Calculated properties

According to r2SCAN, tetragonal ZnAg<sub>3</sub>Pd<sub>4</sub> (P4/mmm, no. 123) has an enthalpy of formation of -0.22 eV/atom.